Calculated properties

At the HSE06 ΔSCF on r2SCAN geometries level, a Zn atom (neighbours O at 1.91, 1.93, 2.09, 2.14 and 2.35 Å; nearest metal In at 2.96 Å; 2.59 Å from the defect) at interstitial H (charge +1; as a hydroxyl; nearest metals Zn at 2.4 Å, Zn at 2.5 Å, Zn at 2.6 Å, In at 2.7 Å and Zn at 2.9 Å) in glassy InGaZnO$_4$ (remark: not checked against measurements; a learned potential made the glass; includes a lasting rearrangement of the glass; without the cell's charged background, about 0.2 eV higher per unit of positive charge) shows a ΔBE(Zn 2p) relative to the Zn mean in the defect-free film of -0.36 eV.